DFT results

Crystal; System; Functional; Remark; Thermochemical threshold energy at 0 K [eV]
the gas-phase dissociative electron attachment e⁻ + C2H5F → C2H5⁻ + F; parent molecule: fluoroethane; B2GP-PLYP-D3(BJ)//ωB97X-D3(BJ); not checked against measurements; 5.07
gas-phase dissociative ionization e⁻ + MoCp(allyl)(CO) → Mo(allyl)(CO) + Cp⁺ + 2 e⁻; -; PBE0-D3(BJ)//ωB97X-D3(BJ); "not checked against measurements; a ground state's spin is unsure"; 12.67
formation of the NH2⁺ fragment ion via e⁻ + Ga(NH2) → Ga + NH2⁺ + 2e⁻ in the gas phase; -; PBE0-D3(BJ)//ωB97X-D3(BJ); not checked against measurements; 14.67
the gas-phase ion-pair formation e⁻ + AlH2(NCO) → AlH2⁺ + NCO⁻ + e⁻; -; ωB97M-V//ωB97X-D3(BJ); not checked against measurements; 8.86
F⁺ fragment ion production via e⁻ + SnF2I → SnFI + F⁺ + 2e⁻ in the gas phase; -; r²SCAN-D4//ωB97X-D3(BJ); not checked against measurements; 20.67
electron-impact dissociative attachment of PbF3 gas forming PbF2 and F⁻; -; PBE0-D3(BJ)//ωB97X-D3(BJ); not checked against measurements; -1.75
gas-phase electron-impact dissociative ionization e + ZrF4(NH3) → ZrF4⁺ + NH3 + 2e; -; r²SCAN-D4//ωB97X-D3(BJ); not checked against measurements; 14.40
electron-impact dissociative attachment of TiClBr3 gas forming TiBr3 and Cl⁻; -; CCSD(T)//ωB97X-D3(BJ); "not checked against measurements; some of this molecule's thresholds have a large triples correction"; 0.49
the gas-phase dissociative electron attachment e⁻ + TaHCl3 → TaHCl2 + Cl⁻; -; ωB97M-V//ωB97X-D3(BJ); not checked against measurements; 1.01
dissociative attachment process e + WOF4 → O + WF4⁻ in the gas phase; -; B2GP-PLYP-D3(BJ)//ωB97X-D3(BJ); not checked against measurements; 5.34
gas-phase dissociative ionization e⁻ + CH2(SiMe3)2 → (CH3)2SiCH2Si(CH3)3⁺ (rearranged) + CH3 + 2 e⁻; parent molecule: bis(trimethylsilyl)methane; CCSD(T)//ωB97X-D3(BJ); not checked against measurements; 9.71
the gas-phase dissociative ionization e⁻ + c-C4HF7 → C4HF6 (SMILES F[C]1C(F)C(F)(F)C1(F)F) + F⁺ + 2 e⁻; parent molecule: heptafluorocyclobutane; B2GP-PLYP-D3(BJ)//ωB97X-D3(BJ); this method's mean absolute error is over its lab check's limit; 22.19